Tl₂BaI₄ (Cmmm)
functional: r²SCAN+rVV10
energy spacing of the two uppermost valence bands: 1.20 eV

C₈H₁₀CdClN₅O₂S₂ (P2₁)
functional: r²SCAN+rVV10
energy spacing of the two uppermost valence bands: 0.00 eV

C₈H₈ClNO₂ (P2₁)
functional: r²SCAN+rVV10
energy spacing of the two uppermost valence bands: 0.00 eV

Tl₂HfI₂Cl₄ (C2/m)
functional: r²SCAN+rVV10
energy spacing of the two uppermost valence bands: 0.02 eV

C₂H₁₀F₇N₂Ta (C2/c)
functional: r²SCAN+rVV10
energy spacing of the two uppermost valence bands: 0.00 eV

LaWN₃ (C2/c)
functional: DFT-r2SCAN
energy spacing of the two uppermost valence bands: 0.01 eV

Na2Al2Si3O10·2H2O (Fdd2)
functional: DFT-r2SCAN
energy spacing of the two uppermost valence bands: 0.00 eV

C₁₃H₁₄BrNO₄ (C2)
functional: r²SCAN+rVV10
energy spacing of the two uppermost valence bands: 0.00 eV